We ran PBE on Ge3Si3N8 [Imm2] and found that its energy of formation is -0.37 eV per atom.
We ran PW91 on rutile-type ZrO<sub>2</sub> (remark: doubtful: it includes the strain energy of another functional's geometry) and found that its energy of formation is -3.51 eV per atom. Experimentally, ZrO2 (baddeleyite, P21/c) has a formation enthalpy of -1097.5 kJ/mol (298 K).
When Ag1 Co1 In1 Sb1 [No. 31] is calculated with r2SCAN+rVV10 (remark: doubtful: it includes the strain energy of another functional's geometry), the energy of formation is 0.15 eV per atom.
When ordered Mg<sub>0.5</sub>Zn<sub>0.5</sub>Cl<sub>2</sub> [No. 65] is calculated with PBE, the energy of formation is -1.44 eV per atom.
When Hf1 Si4 Ti1 W2 [No. 6] is calculated with PBE (remark: doubtful: it includes the strain energy of another functional's geometry), the energy of formation is -0.38 eV per atom.
We ran RPBE on Nb2 O6 Pb1 Ta1 [No. 38] (remark: doubtful: it includes the strain energy of another functional's geometry) and found that its energy of formation is -1.73 eV per atom.
When Cu1 In1 O1 [No. 67] is calculated with PW91, the energy of formation is -0.49 eV per atom.
We ran rev-vdW-DF2 on Bi2 Ge2 Se5 [No. 164] and found that its energy of formation is -0.32 eV per atom.
When Li2 Nb1 O6 Ta1 [No. 146] is calculated with TPSS (remark: doubtful: it includes the strain energy of another functional's geometry), the energy of formation is -2.59 eV per atom.
We ran MACE-MPA-0 (machine-learned potential) on GdHgAl [P63/mmc] and found that its energy of formation is -0.45 eV per atom.
We ran PET-MAD-S 1.6 (machine-learned potential) on Pb3 Sn1 [No. 115] and found that its energy of formation is 0.15 eV per atom.
We ran SevenNet-0 (machine-learned potential) on C1 Hf2 N2 Zr1 [No. 164] and found that its energy of formation is -1.53 eV per atom.